DFT results

Formula & Space group & Case & Theory & Remark & Result \\
\hline
B8N6PAs & Pmm2 & at 4.5 GPa & PET-MAD-S 1.6+D3(BJ) (machine-learned potential) & - & volume 9.8 Å³ per atom \\
Ge5Si9 & R3m & +1.5% biaxial strain in the (10-10) plane & GGA-PBE & doubtful: the gap is so narrow that the bands may be inverted & mean electron mass 0.26 electron masses \\
NbNiO$_{4}$ & Immm & constrained to the FeNbO$_{4}$ lattice & GGA-PBEsol & - & mean distance to the nearest neighbour 1.977 Å; mean distance from the Ni site to its 6 nearest neighbours 1.978 Å \\
Nb$_{2}$NiSi$_{8}$Ti$_{5}$ & Pm & +2% (001) biaxial strain & GGA-PBEsol & - & volume 14.7 Å³ per atom \\
FeLaS$_{3}$ & R3m & - & GGA-PBE & - & energy of formation -1.05 eV per atom \\
FGaH$_{2}$ & P4/mmm & - & r²SCAN & - & volume 11.2 Å³ per atom \\
As$_{2}$Mg$_{2}$Zn & I4/mmm & - & PET-OMat-S (machine-learned potential) & - & volume 23.6 Å³ per atom \\
Cu$_{2}$S$_{2}$Sr & I4/mmm & constrained to the BaCu$_{2}$S$_{2}$ lattice & r²SCAN & - & elastic constant C33 106.5 GPa; elastic constant C44 4.26 GPa; Poisson's ratio (Hill average) 0.372 \\
molybdenum disulfide & - & isolated sheet, strained +1% along both in-plane axes & MACE-MPA-0+D3(BJ) (machine-learned potential) & without LO-TO splitting & top optical phonon 449 cm⁻¹ \\
HgSeTe$_{2}$Zn$_{2}$ & P3m1 & -3.6% (0001) biaxial strain & Stillinger-Weber (force field) & - & volume 26.8 Å³ per atom \\
titanium dioxide & Pnma & applied [100]–[001] shear of +0.75% & GFN1-xTB (tight binding) & doubtful: it relaxed to a cell whose proportions differ from the given one's by over 8% & energy relative to the unstrained cell 0.042 meV/atom; shear stress 0.115 GPa \\
AlBNSb & Pmm2 & - & GGA-PBE & - & volume 15.0 Å³ per atom \\